Calculated properties

crystal, symmetry, system, functional, remark, result
4H-SiC, P63mc, "P on Si's site next to a vacancy of C, 4H polytype, charge 0, spin 1/2, on the quasi-cubic site of C and the quasi-cubic site of Si, about Cs symmetry, nucleus: C with 4 Si at 1.87 to 1.89 Å, 1.89 Å from the atom with the most spin, mean of 2 alike", r2SCAN on HSE06 geometries, -, net spin on the atom (in its Voronoi cell) 0.037 electrons
α-quartz SiO2, -, "Cu atom occupying a Si lattice site (Cu_Si), charge -2, spin 1/2, about C2 symmetry, nucleus: Cu with 4 O at 1.87 to 1.93 Å, part of the defect and with the most spin", r2SCAN on HSE06 geometries, -, net spin on the atom (in its Voronoi cell) 0.753 electrons
monoclinic HfO2, P21/c, "Na on Hf's site, charge -2, spin 1/2, about C1 symmetry, nucleus: Hf with 7 O at 1.94 to 2.28 Å, 2.1 Å from the atom with the most spin", PBEsol on HSE06 geometries, this charge is never the stable one, net spin on the atom (in its Voronoi cell) -0.008 electrons
diamond cubic Si, Fd-3m, "Ag on Si's site, charge -2, spin 1/2, about C1 symmetry, nucleus: Si with 4 Si at 2.36 to 2.37 Å, 5.84 Å from the atom with the most spin", PBEsol on HSE06 geometries, -, net spin on the atom (in its Voronoi cell) 0.033 electrons
A-type La2O3, -, "O vacancy (V_O), charge -2, spin 1, on the O site with 4 La at a mean 2.39 Å, about C3v symmetry, nucleus: La with 7 O at 2.37 to 2.77 Å, 6.02 Å from the atom with the most spin", r2SCAN on HSE06 geometries, -, net spin on the atom (in its Voronoi cell) -0.097 electrons
zinc-blende SiGe, F-43m, "P on Ge's site next to a vacancy of Si, an ordered alloy, charge -2, spin 1/2, about Cs symmetry, nucleus: Si with 4 Ge at 2.40 to 2.41 Å, 6.22 Å from the atom with the most spin, mean of 2 alike", HSE, -, net spin on the atom (in its Voronoi cell) 0.009 electrons; net s spin on the atom (in its PAW sphere) 0.001 electrons; net p spin on the atom (in its PAW sphere) 0.003 electrons
rutile SnO2, "P42/mnm, tetragonal", "Al atom occupying a Sn lattice site (Al_Sn), charge +1, spin 1, about C1 symmetry, nucleus: Sn with 6 O at 2.06 to 2.09 Å, 3.68 Å from the atom with the most spin", DD-PBE0 on HSE06 geometries, -, net spin on the atom (in its Voronoi cell) -0.001 electrons
monoclinic ZrO2, -, "O vacancy adjacent to a Cl atom occupying an O lattice site (V_O–Cl_O), charge -2, spin 1/2, on the O site with 4 Zr at a mean 2.21 Å and the O site with 3 Zr at a mean 2.09 Å, about C1 symmetry, nucleus: Zr with 7 O at 2.06 to 2.25 Å, 3.44 Å from the atom with the most spin", r2SCAN on HSE06 geometries, -, net spin on the atom (in its Voronoi cell) 0.012 electrons